Calculated properties

compound & symmetry & system & theory & remark & result \\
\hline
gas-phase insertion TaH3Cp2 + SiCl2 → TaH2(SiHCl2)Cp2 & - & - & transition-state theory with Eckart tunneling on PW6B95-D3(BJ)//ωB97X-D3(BJ) & the same calculation in ωB97M-V missed its lab check on rates; overstated, as the saddle lies below the reactants; may be far slower at low pressure & log10 of the bimolecular rate constant in cm³/(molecule·s) at 100 °C (high-pressure limit) -9.6; log10 of the bimolecular rate constant in cm³/(molecule·s) at 200 °C (high-pressure limit) -9.6; log10 of the bimolecular rate constant in cm³/(molecule·s) at 300 °C (high-pressure limit) -9.9; log10 of the bimolecular rate constant in cm³/(molecule·s) at 400 °C (high-pressure limit) -10.6 \\
clean Ag(111) single-crystal surface & - & ordered monolayer of the alkyne C14H26 (R-C≡CH → RCC* + ½ H2, R = dodecyl), 3.97 molecules/nm², 2 per cell & rev-vdW-DF2 & not checked against measurements & monolayer formation energy per molecule from the uncoated substrate and the vapor (negative values favorable) -0.97 eV; grafting energy per unit area from the vapour onto the ungrafted surface (negative = favourable) -3.9 eV/nm²; surface work function prior to functionalisation 4.80 eV \\
reaction Co(EtCp)2* → Co(EtCp)* + (EtCp)* on Co(0001) & - & - & RPBE//rev-vdW-DF2 & this method puts whole depositions too far uphill & reaction energy relative to isolated adsorbed species, without coadsorbate interactions -0.89 eV \\
Ta(NMe2)5 adsorbed on bare monoclinic HfO2(001) & - & associative (non-dissociative) adsorption at 0.95 nm⁻² & rev-vdW-DF2//r²SCAN+rVV10 & not checked against measurements; partly dissociated, with a bond stretched by over 18%; the clean slab may have lower forms; at best metastable, as a reacted form is lower in r2SCAN+rVV10 & adsorption energy (negative if bound) -2.08 eV \\
reaction of the Ga$_{2}$O$_{3}$ model cluster Ga(OH)$_{2}$(H$_{2}$O)-OGa(OH)$_{2}$(H$_{2}$O) with two molecules of HF in water that breaks the Ga–O bond & - & via initial addition of the incoming ligand to the metal, 1 M etchant as a preformed complex, 3 added explicit waters & LC-ωPBE-D3(BJ)/SMD//B3LYP-D4 & this method missed its lab check; includes the metal's uptake of water; the metal may hold too few waters; forms with a further bridge, which can be much lower, were left out & Gibbs free energy of the reactant complex relative to the separated reactants at 25 °C -20.7 kJ mol⁻¹; free energy of the Ga–F bond-forming transition state TS1 relative to the isolated reactants at 25 °C -2.8 kJ mol⁻¹; relative free energy ΔG of IM1 at 25 °C (bond still intact, new ligand other than water at the metal centre, separated reactants taken as zero) -43.3 kJ mol⁻¹; G$_{rel}$(TS2) at 25 °C (Ga–F bond making, isolated reactants = 0) -19.2 kJ mol⁻¹; TS3 free energy vs. free reactants (Ga-O bond rupture, 25 °C) -16.8 kJ mol⁻¹ \\
bilayer of BiTeI (Te-Bi-I from the bottom) sliding from AbC AcB to AbC BaC stacking & - & stacking written from the bottom layer up, anion sites capitalized & rev-vdW-DF2 & not checked against measurements; sensitive to the choice of valence shells & E$_{b}$ in AbC BaC stacking 15.22 meV Å⁻²; interlayer sliding barrier, starting from the AbC BaC stacking 23.44 meV per unit cell; energy barrier per unit area for interlayer sliding away from AbC BaC stacking 1.428 meV Å⁻²; interlayer sliding barrier, starting from the AbC AcB stacking 19.79 meV per unit cell; peak interlayer shear stress out of AbC BaC stacking 291 MPa \\
divanadium nitride (V$_{2}$N) & P-31m & O bound to the N vacancy, most stable of the nonequivalent N vacancy sites & r²SCAN+rVV10 on rescaled r²SCAN geometries & not checked against measurements; includes the vacancy's move to another kind of site & log10 of the vacancy-to-host-atom ratio at which half of the oxygen is trapped at 100 °C -28.6; log10 of the vacancy-to-host-atom ratio at which half of the oxygen is trapped at 400 °C -15.8; log10 of the vacancy-to-host-atom ratio at which half of the oxygen is trapped at 800 °C -9.8 \\
MoO2Br2 adsorbed on Mo/Si-terminated tetragonal MoSi2(110) & - & - & detailed balance with unit sticking on RPBE//rev-vdW-DF2 & the same calculation in rev-vdW-DF2 missed its lab check on binding energies & log10 of the desorption rate constant in s⁻¹ at 200 °C -3.5; log10 of the desorption rate constant in s⁻¹ at 300 °C 0.3; log10 of the desorption rate constant in s⁻¹ at 400 °C 2.9 \\